r2SCAN's bands fitted to HSE06's (with spin-orbit coupling) gives rucklidgeite (PbBi2Te4) [R-3m] an input bandgap (HSE06+SOC) of 0.18 eV.

r2SCAN meta-GGA gives MoScO<sub>4</sub> [No. 13] a magnetic moment of 0.00 μB per atom.

r2SCAN meta-GGA gives a (021)-oriented α-Ga<sub>5</sub>Fe<sub>6</sub> surface a surface energy γ of 1.75 J m-2.

r2SCAN+D4 predicts that HfGeTe4 [Cmc21] has a crystal density of 7.00 g cm⁻³ and a decomposition energy ΔE<sub>d</sub> (compound minus competing phases) of -13 meV per atom. As measured, it has a density of 7.35 g/cm³ (orthorhombic, 113 K, X-ray density).